First-principles data

formula	symmetry	case	method	remark	E_vac − E_VBM [eV]
(11-20)-oriented Al5As3P2 surface	R3m, no. 160	8.0-Å-thick slab	PBE	-	5.50
BeSnAs2	R3m	(11-20) surface, 8.0 Å film	PBE	-	4.90
(110)-oriented zircon-type O4SiZr surface	-	9.4-Å-thick slab	PBE	-	7.79
InTe	P63/mmc	sheet, 2 layers	HSE06@PBE	-	5.32
MoS4W	Pm, no. 6	freestanding sheet, 3 layers thick	PBE+D3(BJ)	doubtful	5.27
(110)-oriented InN3ScY surface	I4mm, no. 107	7.0-Å-thick slab	HSE06	-	4.25
Pb4SSeTe2	C2/m	(010) surface, 11.0 Å film	PBEsol	-	4.51
GaAlNP	P3m1	(11-20) surface, 7.0 Å film	SCAN	-	5.47
Hf2S4Te2Zr	-	neutral Zr-on-Hf antisite defect in a sheet, 36-site supercell	HSE06@PBE	-	6.01
(100)-oriented Al2AsGa3P4 surface	Imm2, no. 44	5.9-Å-thick slab	PBE	-	5.47
(11-20)-oriented C2GeMo surface	P3m1, no. 156	6.4-Å-thick slab	r2SCAN	-	4.67
B3NP2	Imm2	(100) surface, 7.5 Å film	PBEsol	-	5.63